Simulation summary

Within G0W0 from r2SCAN, SbAs2Se2 (R-3m) (start: r²SCAN) is found to have a G0W0 electron lifetime at 2 eV of 13.2 fs, an inelastic mean free path of electrons at 2 eV from one-shot GW of 8.8 nm, a G0W0 hole lifetime at 2 eV of 5.2 fs, an inelastic scattering length of holes at 2 eV in the G0W0 approximation of 3.6 nm and an inelastic mean free path of electrons at 5 eV from one-shot GW of 1.6 nm.